Calculated properties

HSE predicts that the (11-20) rhombohedral SrLi4CTe surface (space group R3m, no. 160) (10.6 Å thick) (remark: doubtful: the cells may differ in a second way, such as a distortion that only some of them made, so their differences needn't come from the stated change) has a valence band maximum below the vacuum level of 2.84 eV. DFT-LDA gives a neutral Ga vacancy in GaAlN2 (space group P3m1) (36-atom cell, from the pure elements) (remark: doubtful: it includes the strain energy of another functional's geometry) a formation energy of 7.87 eV.